Q: What does PBE+D3(BJ) give for monoclinic InBNP in Cm, No. 8?
A: The volume is 16.1 Å³ per atom.

Q: What does HSE06@PBE give for sinoite (Si2N2O)?
A: The calculated band gap is 6.40 eV.

Task: estimate the MS2 result for Al3PAsSb in Cm.
Answer: mean electron effective mass 0.33 electron masses

Q: What does optB88-vdW give for tetragonal ZnSn3O4 in P4mm, No. 99?
A: The volume is 18.2 Å³ per atom.

Task: estimate the rev-vdW-DF2 result for Ge2STe in Cm (+2.4% uniaxial strain along [100]) (remark: doubtful).
Answer: hole mass (harmonic mean over directions) 0.342 m_e

Task: estimate the PBE result for InAs.
Answer: shear modulus (Hill average) 25.19 GPa, Young's modulus (Hill average) 64.42 GPa and energy relative to the wurtzite structure -9.48 meV/atom
When it is measured, the shear modulus is 28 GPa and the Young's modulus is 74 GPa.

Q: What does PBEsol give for hexagonal AgRu in P-6m2, No. 187?
A: The density is 11.62 g/cm³, the mean distance to the nearest neighbour is 2.700 Å, the lattice constant a is 2.700 Å, the lattice constant c is 4.727 Å and the mean distance from the Ru site to its 12 nearest neighbours is 2.766 Å.

Q: What does rSCAN give for tetragonal RbCdSb in P4/nmm, No. 129 (+2.4% biaxial strain in the (001) plane)?
A: The mean in-plane stress, positive in tension is 0.990 GPa.

Q: What does PBE give for θ-Al2O3 in C2/m, No. 12 (-1.6% biaxial strain in the (001) plane)?
A: The mean electron effective mass is 0.38 electron masses.

Q: What does MACE-MPA-0 (machine-learned potential) give for CdVO3 in P4mm?
A: The lowest optical phonon at the zone centre (negative if imaginary) is 70.46 cm⁻¹.

Q: What does LDA give for Al2PAs in P3m1 (+1% biaxial strain in the (0001) plane)?
A: The static dielectric constant is 11.1.

Q: What does PBEsol give for monoclinic Ti4V3N7 in C2/m, No. 12 (+1% uniaxial strain along [100])?
A: The density of states within about 0.4 eV of the Fermi level is 0.493 states/eV per atom, the energy relative to the unstrained cell is 1.146 meV/atom and the uniaxial stress, positive in tension is 4.028 GPa.